When the gas-phase reaction ZnMe(acac) → ZnMe + acac (acac: acetylacetonato) is calculated with a collision-limit estimate on CCSD(T)//PBE0-D3(BJ) (remark: not checked against measurements), the upper bound on log10(k∞/s⁻¹) at 200 °C is -27.6, the upper bound on log10(k∞/s⁻¹) at 300 °C is -19.4 and the upper bound on log10(k∞/s⁻¹) at 400 °C is -13.7.
When the gas-phase reaction Sn(SiH3)4 → Sn(SiH3)3 + SiH3 is calculated with a collision-limit estimate on PBE0-D3(BJ) (remark: not checked against measurements), the upper bound on log10(k∞/s⁻¹) at 200 °C is -9.7, the upper bound on log10(k∞/s⁻¹) at 300 °C is -4.7 and the upper bound on log10(k∞/s⁻¹) at 400 °C is -1.1.
When the gas-phase reaction [Cu(iPr-amd)]2 → 2 Cu(iPr-amd) (iPr-amd: N,N'-diisopropylacetamidinato) is calculated with a collision-limit estimate on ωB97M(2)//PBE0-D3(BJ) (remark: not checked against measurements; the functionals disagree widely), the upper bound on log10(k∞/s⁻¹) at 200 °C is -26.5, the upper bound on log10(k∞/s⁻¹) at 300 °C is -18.0 and the upper bound on log10(k∞/s⁻¹) at 400 °C is -12.1.
When the gas-phase reaction SnH3Ph → SnH3 + Ph is calculated with a collision-limit estimate on PBE0-D3(BJ) (remark: not checked against measurements), the upper bound on log10(k∞/s⁻¹) at 200 °C is -16.9, the upper bound on log10(k∞/s⁻¹) at 300 °C is -10.9 and the upper bound on log10(k∞/s⁻¹) at 400 °C is -6.7.
We ran a collision-limit estimate on r2SCAN-D4//PBE0-D3(BJ) on the gas-phase reaction AlH2(OSiMe3) → AlH2 + OSiMe3 (remark: not checked against measurements) and found that its upper bound on log10(k∞/s⁻¹) at 200 °C is -41.3, its upper bound on log10(k∞/s⁻¹) at 300 °C is -30.9 and its upper bound on log10(k∞/s⁻¹) at 400 °C is -23.7.
We ran a collision-limit estimate on PBE0-D3(BJ) on the gas-phase reaction Bi(nPr)Cl2 → BiCl2 + nPr (remark: not checked against measurements) and found that its upper bound on log10(k∞/s⁻¹) at 200 °C is -2.2, its upper bound on log10(k∞/s⁻¹) at 300 °C is 1.6 and its upper bound on log10(k∞/s⁻¹) at 400 °C is 4.3.
When the gas-phase reaction BiH2Et → BiH2 + Et is calculated with a collision-limit estimate on r2SCAN-D4//PBE0-D3(BJ) (remark: not checked against measurements), the upper bound on log10(k∞/s⁻¹) at 200 °C is 0.2, the upper bound on log10(k∞/s⁻¹) at 300 °C is 3.4 and the upper bound on log10(k∞/s⁻¹) at 400 °C is 5.7.
When the gas-phase reaction TiCl3(OH) → TiCl2(OH) + Cl is calculated with a collision-limit estimate on ωB97M-V//PBE0-D3(BJ) (remark: not checked against measurements), the upper bound on log10(k∞/s⁻¹) at 200 °C is -22.9, the upper bound on log10(k∞/s⁻¹) at 300 °C is -16.0 and the upper bound on log10(k∞/s⁻¹) at 400 °C is -11.1.
When the gas-phase reaction Rh(Me-amd)(C2H4)2 → Rh(C2H4)2 + Me-amd (Me-amd: N,N'-dimethylacetamidinato) is calculated with a collision-limit estimate on CCSD(T)//PBE0-D3(BJ) (remark: not checked against measurements; the program warned about an electronic state), the upper bound on log10(k∞/s⁻¹) at 200 °C is -20.2, the upper bound on log10(k∞/s⁻¹) at 300 °C is -13.3 and the upper bound on log10(k∞/s⁻¹) at 400 °C is -8.4.
When the gas-phase reaction AlH2Cl → AlHCl + H is calculated with a collision-limit estimate on CCSD(T)//PBE0-D3(BJ) (remark: not checked against measurements), the upper bound on log10(k∞/s⁻¹) at 200 °C is -22.1, the upper bound on log10(k∞/s⁻¹) at 300 °C is -15.3 and the upper bound on log10(k∞/s⁻¹) at 400 °C is -10.5.
When the gas-phase reaction AlF3(C2H4) → AlF3 + C2H4 is calculated with a collision-limit estimate on ωB97M(2)//PBE0-D3(BJ) (remark: not checked against measurements), the upper bound on log10(k∞/s⁻¹) at 200 °C is 9.3, the upper bound on log10(k∞/s⁻¹) at 300 °C is 10.5 and the upper bound on log10(k∞/s⁻¹) at 400 °C is 11.4.
When the gas-phase reaction GeH3F → GeH2F + H is calculated with a collision-limit estimate on ωB97M(2)//PBE0-D3(BJ) (remark: not checked against measurements), the upper bound on log10(k∞/s⁻¹) at 200 °C is -22.0, the upper bound on log10(k∞/s⁻¹) at 300 °C is -15.1 and the upper bound on log10(k∞/s⁻¹) at 400 °C is -10.3.
When the gas-phase reaction NiCl2(PMe3)2 → NiCl(PMe3)2 + Cl is calculated with a collision-limit estimate on r2SCAN-D4//PBE0-D3(BJ) (remark: not checked against measurements; a ground state's spin is unsure), the upper bound on log10(k∞/s⁻¹) at 200 °C is -19.4, the upper bound on log10(k∞/s⁻¹) at 300 °C is -12.9 and the upper bound on log10(k∞/s⁻¹) at 400 °C is -8.3.
When the gas-phase reaction GaEtCl2 → GaEtCl + Cl is calculated with a collision-limit estimate on PBE0-D3(BJ) (remark: not checked against measurements), the upper bound on log10(k∞/s⁻¹) at 200 °C is -28.7, the upper bound on log10(k∞/s⁻¹) at 300 °C is -20.6 and the upper bound on log10(k∞/s⁻¹) at 400 °C is -14.9.
When the gas-phase reaction BH2I → BH2 + I is calculated with a collision-limit estimate on PBE0-D3(BJ) (remark: not checked against measurements), the upper bound on log10(k∞/s⁻¹) at 200 °C is -23.3, the upper bound on log10(k∞/s⁻¹) at 300 °C is -16.4 and the upper bound on log10(k∞/s⁻¹) at 400 °C is -11.5.
When the gas-phase reaction Ru(mmp)3 → Ru(mmp)2 + mmp (mmp: 1-methoxy-2-methyl-2-propoxo) is calculated with a collision-limit estimate on r2SCAN-D4//PBE0-D3(BJ) (remark: not checked against measurements), the upper bound on log10(k∞/s⁻¹) at 200 °C is -9.7, the upper bound on log10(k∞/s⁻¹) at 300 °C is -4.2 and the upper bound on log10(k∞/s⁻¹) at 400 °C is -0.4.
We ran a collision-limit estimate on r2SCAN-D4//PBE0-D3(BJ) on the gas-phase reaction InF → In + F (remark: not checked against measurements; spin-orbit coupling is treated only roughly) and found that its upper bound on log10(k∞/s⁻¹) at 200 °C is -42.8, its upper bound on log10(k∞/s⁻¹) at 300 °C is -32.7 and its upper bound on log10(k∞/s⁻¹) at 400 °C is -25.6.
We ran a collision-limit estimate on ωB97M-V//PBE0-D3(BJ) on the gas-phase reaction NbHF4 → NbF4 + H (remark: not checked against measurements) and found that its upper bound on log10(k∞/s⁻¹) at 200 °C is -8.3, its upper bound on log10(k∞/s⁻¹) at 300 °C is -3.9 and its upper bound on log10(k∞/s⁻¹) at 400 °C is -0.9.
We ran a collision-limit estimate on ωB97M(2)//PBE0-D3(BJ) on the gas-phase reaction MnBr → Mn + Br (remark: not checked against measurements) and found that its upper bound on log10(k∞/s⁻¹) at 200 °C is -18.2, its upper bound on log10(k∞/s⁻¹) at 300 °C is -12.6 and its upper bound on log10(k∞/s⁻¹) at 400 °C is -8.6.
We ran a collision-limit estimate on CCSD(T)//PBE0-D3(BJ) on the gas-phase reaction GaCl2(NHEt) → GaCl2 + NHEt (remark: not checked against measurements) and found that its upper bound on log10(k∞/s⁻¹) at 200 °C is -19.2, its upper bound on log10(k∞/s⁻¹) at 300 °C is -12.5 and its upper bound on log10(k∞/s⁻¹) at 400 °C is -7.8.
When the gas-phase reaction [GaH2Et]2 → 2 GaH2Et is calculated with a collision-limit estimate on ωB97M(2)//PBE0-D3(BJ) (remark: not checked against measurements), the upper bound on log10(k∞/s⁻¹) at 200 °C is 8.1, the upper bound on log10(k∞/s⁻¹) at 300 °C is 10.2 and the upper bound on log10(k∞/s⁻¹) at 400 °C is 11.6.
When the gas-phase reaction B(SiH3)Cl2 → B(SiH3)Cl + Cl is calculated with a collision-limit estimate on r2SCAN-D4//PBE0-D3(BJ) (remark: not checked against measurements), the upper bound on log10(k∞/s⁻¹) at 200 °C is -36.5, the upper bound on log10(k∞/s⁻¹) at 300 °C is -27.3 and the upper bound on log10(k∞/s⁻¹) at 400 °C is -20.8.
We ran a collision-limit estimate on ωB97M(2)//PBE0-D3(BJ) on the gas-phase reaction SnMe2(NMe2)2 → SnMe2(NMe2) + NMe2 (remark: not checked against measurements) and found that its upper bound on log10(k∞/s⁻¹) at 200 °C is -9.0, its upper bound on log10(k∞/s⁻¹) at 300 °C is -4.0 and its upper bound on log10(k∞/s⁻¹) at 400 °C is -0.5.
We ran a collision-limit estimate on r2SCAN-D4//PBE0-D3(BJ) on the gas-phase reaction BMe → B + Me (remark: not checked against measurements) and found that its upper bound on log10(k∞/s⁻¹) at 200 °C is -23.9, its upper bound on log10(k∞/s⁻¹) at 300 °C is -16.8 and its upper bound on log10(k∞/s⁻¹) at 400 °C is -11.8.
When the gas-phase reaction Y(allyl)3 → Y(allyl)2 + allyl is calculated with a collision-limit estimate on PBE0-D3(BJ) (remark: not checked against measurements), the upper bound on log10(k∞/s⁻¹) at 200 °C is -12.5, the upper bound on log10(k∞/s⁻¹) at 300 °C is -6.8 and the upper bound on log10(k∞/s⁻¹) at 400 °C is -2.9.
When the gas-phase reaction In(NH2) → In + NH2 is calculated with a collision-limit estimate on CCSD(T)//PBE0-D3(BJ) (remark: not checked against measurements; spin-orbit coupling is treated only roughly), the upper bound on log10(k∞/s⁻¹) at 200 °C is -17.1, the upper bound on log10(k∞/s⁻¹) at 300 °C is -11.4 and the upper bound on log10(k∞/s⁻¹) at 400 °C is -7.5.
We ran a collision-limit estimate on r2SCAN-D4//PBE0-D3(BJ) on the gas-phase reaction Si(OMe)3(OEt) → Si(OMe)2(OEt) + OMe (remark: not checked against measurements) and found that its upper bound on log10(k∞/s⁻¹) at 200 °C is -33.5, its upper bound on log10(k∞/s⁻¹) at 300 °C is -24.2 and its upper bound on log10(k∞/s⁻¹) at 400 °C is -17.7.
When the gas-phase reaction B(vinyl)Cl2 → BCl2 + vinyl is calculated with a collision-limit estimate on ωB97M-V//PBE0-D3(BJ) (remark: not checked against measurements), the upper bound on log10(k∞/s⁻¹) at 200 °C is -35.2, the upper bound on log10(k∞/s⁻¹) at 300 °C is -25.7 and the upper bound on log10(k∞/s⁻¹) at 400 °C is -19.1.
When the gas-phase reaction GaMe2(nPr) → GaMe2 + nPr is calculated with a collision-limit estimate on r2SCAN-D4//PBE0-D3(BJ) (remark: not checked against measurements), the upper bound on log10(k∞/s⁻¹) at 200 °C is -10.8, the upper bound on log10(k∞/s⁻¹) at 300 °C is -5.6 and the upper bound on log10(k∞/s⁻¹) at 400 °C is -1.9.
When the gas-phase reaction SiH2(NMe2)2 → SiH(NMe2)2 + H is calculated with a collision-limit estimate on ωB97M(2)//PBE0-D3(BJ) (remark: not checked against measurements), the upper bound on log10(k∞/s⁻¹) at 200 °C is -25.7, the upper bound on log10(k∞/s⁻¹) at 300 °C is -18.2 and the upper bound on log10(k∞/s⁻¹) at 400 °C is -12.9.
We ran a collision-limit estimate on r2SCAN-D4//PBE0-D3(BJ) on the gas-phase reaction Co(MeCp)(cod) → Co(cod) + MeCp (cod: 1,5-cyclooctadiene) (remark: not checked against measurements) and found that its upper bound on log10(k∞/s⁻¹) at 200 °C is -21.5, its upper bound on log10(k∞/s⁻¹) at 300 °C is -14.0 and its upper bound on log10(k∞/s⁻¹) at 400 °C is -8.8.
We ran a collision-limit estimate on ωB97M(2)//PBE0-D3(BJ) on the gas-phase reaction Sr(OAc)2 → Sr(OAc) + OAc (remark: not checked against measurements) and found that its upper bound on log10(k∞/s⁻¹) at 200 °C is -38.7, its upper bound on log10(k∞/s⁻¹) at 300 °C is -28.6 and its upper bound on log10(k∞/s⁻¹) at 400 °C is -21.4.